1. Pm-3m TbMg(110) on R-3c Ga2O3(01-12): r2SCAN+rVV10 with HSE06 band edges (remark: this method failed a lab check: a barrier's change between two metals on one substrate; 4f levels left out) Schottky barrier to the conduction band 0.223 eV, Schottky barrier to the valence band 4.41 eV
2. NdCd (110) (Pm-3m)/CdF₂ (110) (Fm-3m): r2SCAN+rVV10 (remark: this method failed a lab check: work of separation) work of interfacial separation 2.40 J/m²
3. PtSb (10-10) (P6₃/mmc) deposited on KMgH₃ (100) (Pm-3m): r2SCAN+rVV10 with HSE06 band edges (remark: this method failed a lab check: a barrier's change between two metals on one substrate) Schottky barrier to the conduction band 1.32 eV, Schottky barrier to the valence band 2.29 eV
4. Ge (100) (Fd-3m)/C (100) (Fd-3m): r2SCAN+rVV10 shortest nearest-neighbor distance across the interface 1.95 Å